DFT results

A Zn atom (bonded to 5 O; to 4 O without the defect; 3.81 Å from the defect) at interstitial H (charge -1; as H on metal; nearest metals Ga at 1.6 Å, Ga at 2.2 Å, In at 2.2 Å, Ga at 2.8 Å and Zn at 3.0 Å) in amorphous InGaZnO4 (cooled at 270 K/ps) was studied in HSE06 on r²SCAN geometries (remark: such values missed their lab check; a learned potential made the glass; usually not the lowest form at this charge), where its quadrupole coupling C_Q of ⁶⁷Zn equals 24.5 MHz.